Calculated properties

Q: What does DFT-PBEsol give for Ni2BaAs2 (C2/m)?
A: The shortest Ba nearest-neighbour distance is 3.365 angstrom and the largest Ba–ligand distance in the first coordination shell is 4.143 angstrom.